OH-terminated a-WO3 (4.1 OH/nm²) as a model for tungsten native oxide, reaction O-H* + HfCp2Me2 → O-Hf(C5H5)2Me* + CH4 (HfCp2Me2 = bis(cyclopentadienyl)dimethylhafnium), surface cell area 1.46 nm², p = 10 Pa by transition-state theory on HSE06-D3(BJ)//r2SCAN+rVV10 (remark: not checked against measurements; one patch of a glass that a learned potential made) => activation energy from the local Arrhenius slope for gaseous product desorption at 250 °C 0.17 eV, log10(k_des/s⁻¹) of the gaseous product at 250 °C 11.1